Computed values

We ran PET-MAD-S 1.6 (machine-learned potential) on tetragonal Sn3GeO8 (space group I-42m, tetragonal) (biaxially strained by -1.2% in the (001) plane) and found that its cell volume per atom is 10.7 Å^3/atom.
When HfTi2Nb3C5N (space group Cm) (+6.75% shear strain between [001] and [010]) is calculated with CHGNet 0.3.0 (machine-learned potential), the strain energy is 17.12 meV/atom and the shearing stress is 7.563 GPa.
When rhombohedral CaSnO3 (space group R3m, rhombohedral) is calculated with WC, the calculated band gap is 1.78 eV. When CaSnO3 (orthorhombic perovskite, Pnma) is measured, the band gap is 4.4 eV.
We ran DFT-PBEsol on rhombohedral La2InGaO6 (space group R3, rhombohedral) and found that its elastic constant C33 is 164.2 GPa, its elastic constant C44 is 37.60 GPa and its harmonic mean of the directional hole effective masses is 1.587 m₀.
When a nanosheet of Si is calculated with hybrid DFT (HSE06), the work function is 4.65 eV.
When tetragonal La2PdCuSb4 (space group P-4m2, tetragonal) is calculated with DFT-PBEsol, the cell volume per atom is 24.4 Å^3/atom.
When Cr2Co5Ge5 (space group Cmcm) is calculated with DFT-PBE, the cell volume per atom is 13.0 Å^3/atom.
When monoclinic TiPtSi2 (space group P21/m, monoclinic) (biaxially strained by +2.25% in the (001) plane) is calculated with DFT-PBE, the cell volume per atom is 16.2 Å^3/atom.